Simulation summary

Within BEEF-vdW, orthorhombic Fe$_{6}$Ga$_{6}$Mn (space group Immm) is found to have a density of electronic states g(E) within roughly 0.4 eV on either side of the Fermi level of 0.520 states/eV per atom, a spin polarisation in the vicinity of the Fermi level of -30.98 % and a maximum site-projected spin moment of 3.676 μ_B.
V7Ge (space group Pm-3) was studied in AM05, where its density of electronic states g(E) within roughly 0.4 eV on either side of the Fermi level equals 1.061 states/eV per atom.